crystal, space group, case, functional, workfunction [eV]
Ni₃B, "Pnma, no. 62", "(031)-oriented surface, without spin polarization", r2SCAN, 5.12
ZrTi₂, "P6/mmm, no. 191", (101̄1)-oriented surface, r2SCAN, 3.75
TiTaSi, "Fddd, no. 70", (013)-oriented surface, r2SCAN, 4.31
Y₃HfN₄, "C2/m, no. 12", (311̄)-oriented surface, r2SCAN, 1.72
MnNi3Ga, C2/c, (010) surface, r2SCAN, 4.15
Eu2ZnGe3, P63/mmc, (11-28) surface, r2SCAN, 3.52
Y₂Co₇B₃, "P6/mmm, no. 191", (101̄2)-oriented surface, r2SCAN, 3.70
Hf3Fe2Si3, Cmcm, (010) surface, r2SCAN, 3.77
Ti₅Si₄, "P4₁2₁2, no. 92", (210)-oriented surface, r2SCAN, 4.06
BiInO₂, "P6₃/mmc, no. 194", (101̄0)-oriented surface, r2SCAN+rVV10, 3.86
AuAl, "Pnma, no. 62", (101)-oriented surface, r2SCAN, 4.79
MnPd6Zn5, Cmmm, (001) surface, r2SCAN, 4.05
GdMgSn, I4/mmm, (110) surface, r2SCAN, 3.83
Ti2Cu, I4/mmm, (103) surface, r2SCAN, 4.24
Ca₂AuSi₂, "C2/m, no. 12", (101̄)-oriented surface, r2SCAN, 2.77
Sc₅Bi₄Se, "R3̄m, no. 166", (101̄7)-oriented surface, r2SCAN, 3.90
Sr₂ZnGeSi₂, "P6₃/mmc, no. 194", (101̄3)-oriented surface, r2SCAN, 3.45
Fe₂Pt, "I4/mmm, no. 139", (101)-oriented surface, r2SCAN, 4.26
Mn3Co4Al, I4/mmm, (114) surface, r2SCAN, 4.52
Zr5Sb4, P63/mcm, (11-22) surface, r2SCAN, 4.02
Rb₆Au₂Se, "Immm, no. 71", (114)-oriented surface, r2SCAN+rVV10, 1.93
MnCoAs, "Pnma, no. 62", (100)-oriented surface, r2SCAN, 3.71
half-Heusler ZrPdPb, F-43m, (100) surface, r2SCAN, 3.68
W₃NiB₃, "Cmcm, no. 63", "(113)-oriented surface, without spin polarization", r2SCAN, 4.95